First-principles data

OPScSe2Te (space group P1, triclinic) was studied in hybrid DFT (HSE06), where its calculated minimum vertical band gap equals 1.808 eV, its reciprocal of the direction-averaged inverse hole effective mass equals 0.746 m0, its Voigt–Reuss–Hill shear modulus equals 10.82 GPa, its VRH Young's modulus equals 28.23 GPa, its ν (Hill average) equals 0.305 and its aggregate compressional wave velocity V_P equals 3.130 km s⁻¹.
Rb2PdSe2 (space group Immm) (on the lattice of Cs2PdSe2) was studied in hybrid DFT (HSE06), where its calculated minimum vertical band gap equals 2.312 eV.
AlGa2N2P (space group Imm2, orthorhombic) (+1.5% biaxial strain in the (100) plane) was studied in hybrid DFT (HSE06), where its calculated minimum vertical band gap equals 0.923 eV, its strain-induced change in total energy equals 6.355 meV per atom and its average in-plane stress (tensile positive) equals 4.971 GPa.
Al3CuGaInO8 (space group R3m, rhombohedral) was studied in M06, where its calculated minimum vertical band gap equals 2.186 eV.
Within DD-PBE0, GaI6In2Na (space group R-3, rhombohedral) is found to have a calculated minimum vertical band gap of 1.759 eV.
BrGeI (space group C2/m, monoclinic) was studied in hybrid DFT (HSE06), where its calculated minimum vertical band gap equals 2.783 eV.
Cl2F4K2S (space group I4/m, tetragonal) was studied in hybrid DFT (HSE06), where its calculated minimum vertical band gap equals 3.007 eV and its reciprocal of the direction-averaged inverse hole effective mass equals 1.454 m0.
Within WC, rock-salt GaN is found to have a calculated minimum vertical band gap of 2.887 eV. In the lab, GaN (hexagonal, P63mc) shows a band gap of 3.4 eV.
Sr2IrH5 (space group I4mm) (+2.4% uniaxial strain along [001]) was studied in hybrid DFT (HSE06), where its calculated minimum vertical band gap equals 1.296 eV, its strain-induced change in total energy equals 2.140 meV per atom and its σ_uniaxial (tensile > 0) equals 2.058 GPa.
Within hybrid DFT (HSE06), AsB3N2 (space group I-4m2, tetragonal) (+2.25% uniaxial strain along [110], other dimensions held) is found to have a calculated minimum vertical band gap of 1.996 eV.
Within TPSSh, AlGa2PAs2 (space group I-4m2) (+2% uniaxial strain along [100]) is found to have a calculated minimum vertical band gap of 1.897 eV.
CMgN2 (space group I-4m2, tetragonal) was studied in hybrid DFT (HSE06), where its calculated minimum vertical band gap equals 5.388 eV.